* PaOsGe (space group Pnma): r2SCAN E_f -0.51 eV atom⁻¹
* cubic CoPTe (space group No. 198): r2SCAN E_f -0.24 eV atom⁻¹
* cubic perovskite NbBaO3: r2SCAN E_f -3.12 eV atom⁻¹
* monoclinic Pb2Se11 (space group No. 4): r2SCAN+rVV10 E_f -0.18 eV atom⁻¹
* rhombohedral WMgC2 (space group No. 166): r2SCAN E_f 0.24 eV atom⁻¹
* Cs2NaAs3O9 (space group P63/m): r2SCAN E_f -1.63 eV atom⁻¹
* Re2OsIr (space group P-6m2): r2SCAN E_f -0.16 eV atom⁻¹
* In2Al2SnTe4 (space group C2): r2SCAN+rVV10 E_f -0.38 eV atom⁻¹